Simulation summary

GaAl3P4 in P-43m, Ca on Al's site, an ordered alloy by DD-RSH-CAM => d_min(Ca–P), q = +1 2.70 angstrom, distance of the Ca atom from the lattice site, charge +1 0.32 angstrom, d_min(Ca–P), q = 0 2.67 angstrom, distance of the Ca atom from the lattice site, charge 0 0.29 angstrom, d_min(Ca–P), q = -1 2.67 angstrom, distance of the Ca atom from the lattice site, charge -1 0.03 angstrom